First-principles data

Task: estimate the a mean-field microkinetic model on rev-vdW-DF2 (worse than guessing on published processes) result for plasma-free ALD of Rh metal on Rh(111) with [RhCl(PF₃)₂]2 and CH₃OH (doses: 10 Pa for 2 s then 100 Pa for 10 s, with 5 s purges) (remark: this model missed its lab check; no growth of Rh; that may be false, as this functional puts deposition too far uphill; not yet steady).
Answer: net per-cycle Rh growth at 200 °C 0.00 atoms/nm²

Task: estimate the a mean-field microkinetic model on RPBE//rev-vdW-DF2 (worse than guessing on published processes) result for the CpRh(C2H4)2/purge/SiH₄/purge sequence for thermal RhSi ALD on MnP-structured RhSi(011) with Si termination (cell axes b < a < c) (doses: 10 Pa for 2 s then 100 Pa for 10 s, with 5 s purges) (remark: this model missed its lab check; the model has no sink for the precursor's carbon, so any that stays limits growth; no growth of RhSi; that may be false, as this functional puts deposition too far uphill).
Answer: net per-cycle Rh growth at 400 °C 0.00 atoms/nm² and net per-cycle Si growth at 400 °C 0.00 atoms/nm²